Computed values

[PET-OMat-S (machine-learned potential)] CdMg4S4Se in I-4m2, (110) in-plane biaxial strain of -3%: mean atomic volume = 24 Å³ per atom
[PBEsol] InGa2Sb3 in Imm2: mean atomic volume = 30 Å³ per atom